The (110) surface plane of CuBO2 in I-42d (film thickness 6.1 Å) was studied in HISS, where its ionization energy equals 6.72 eV.
The (110) surface plane of Zr5RuCo4 in P4/mmm (film thickness 9.0 Å) was studied in HSE06 hybrid DFT (remark: doubtful), where its work function φ equals 4.00 eV.